Calculated properties

r2SCAN+rVV10 gives the reaction Ti-O + HF → Ti-F + H-O of one molecule with one Ti-O bond in vitreous TiO2 (for one 1.92 Å Ti–O linkage taken as typical, its target Ti having 6 bonds to O and its leaving O bridging 3 Ti at 97° and 155° to the linkage, computed before adding the molecule) (remark: a learned potential made the glass) a Bader charge on the attacked Ti atom of 2.31 e and a net Bader charge on the departing O of -1.18 e.